Within DFT-r2SCAN, Ca on Y's site next to interstitial H in cubic Y2O3 (space group Ia-3) (charge 0, on the Y site with 6 O at 2.28 Å, atom: Y with 6 O at 2.23 to 2.34 Å and 1 H at 2.36 Å, 2.4 Å from the defect) is found to have a Bader charge of Y (ground state) of 2.18 e and a change in the Bader charge of Y (from the perfect crystal) of -0.02 e.